## K3YSc2S6 in C2/m, monoclinic
DFT-r2SCAN results
closest Sc–S contact distance: 2.63 angstrom
closest Y–S contact distance: 2.74 angstrom
closest K–S contact distance: 3.10 angstrom

## TiBiSb in Ima2, orthorhombic
DFT-r2SCAN results
distance between nearest titanium atoms: 2.93 angstrom
closest Ti–Sb contact distance: 2.96 angstrom
closest Ti–Bi contact distance: 2.99 angstrom

## K2LiNpSe4 in P2/m, monoclinic
r2SCAN+rVV10 results
closest Np–Se contact distance: 2.65 angstrom
closest Li–Se contact distance: 2.79 angstrom
closest K–Se contact distance: 3.20 angstrom

## Ca2Ga3Ge in Pmm2
DFT-r2SCAN results
distance between nearest gallium atoms: 2.40 angstrom
closest Ga–Ge contact distance: 2.43 angstrom
closest Ca–Ga contact distance: 3.27 angstrom
closest Ca–Ge contact distance: 3.27 angstrom

## Li2CaUTe4 in P2/m, monoclinic
r2SCAN+rVV10 results
closest Li–Te contact distance: 2.99 angstrom
closest U–Te contact distance: 3.03 angstrom
closest Ca–Te contact distance: 3.13 angstrom

## Mo3RuBe8 in P3m1, trigonal
DFT-r2SCAN results
distance between nearest beryllium atoms: 2.16 angstrom
closest Mo–Be contact distance: 2.55 angstrom
closest Ru–Be contact distance: 2.56 angstrom

## BaPdIn4 in Cmcm
DFT-r2SCAN results
closest Pd–In contact distance: 2.66 angstrom
distance between nearest indium atoms: 2.96 angstrom
closest Ba–In contact distance: 3.43 angstrom

## Na2InNp3Te6 in C2/m, monoclinic
r2SCAN+rVV10 results
closest Np–Te contact distance: 3.14 angstrom
closest Na–Te contact distance: 3.27 angstrom
closest In–Te contact distance: 3.30 angstrom

## Co6AlGe in P4/mmm, tetragonal
DFT-r2SCAN results
closest Co–Al contact distance: 2.53 angstrom
distance between nearest cobalt atoms: 2.53 angstrom
closest Co–Ge contact distance: 2.53 angstrom

## Cu3MnTe2S2 in Cmm2, orthorhombic
DFT-r2SCAN results
closest Mn–S contact distance: 2.23 angstrom
closest Cu–S contact distance: 2.27 angstrom
closest Mn–Te contact distance: 2.57 angstrom

## Sr2Ir5Ga4 in Fmmm, orthorhombic
DFT-r2SCAN results
closest Ir–Ga contact distance: 2.44 angstrom
closest Sr–Ga contact distance: 3.28 angstrom

## Na2CaNiF6 in P21/c, monoclinic
r2SCAN+U results
closest Ni–F contact distance: 1.99 angstrom
closest Ca–F contact distance: 2.21 angstrom
closest Na–F contact distance: 2.28 angstrom

## Rb2Cr2TiSe6 in C2/m, monoclinic
r2SCAN+rVV10 results
closest Cr–Se contact distance: 2.54 angstrom
closest Ti–Se contact distance: 2.56 angstrom
closest Rb–Se contact distance: 3.36 angstrom

## RbLi4Cu3Cl12 in Im-3, cubic
DFT-r2SCAN results
closest Cu–Cl contact distance: 2.25 angstrom
closest Li–Cl contact distance: 2.57 angstrom
closest Rb–Cl contact distance: 3.44 angstrom

## Ni2MnSi in P4/mmm
DFT-r2SCAN results
closest Ni–Mn contact distance: 2.49 angstrom
closest Ni–Si contact distance: 2.49 angstrom

## K2BaSrCl6 in P21/c
r2SCAN+rVV10 results
closest Sr–Cl contact distance: 2.85 angstrom
closest Ba–Cl contact distance: 3.02 angstrom
closest K–Cl contact distance: 3.11 angstrom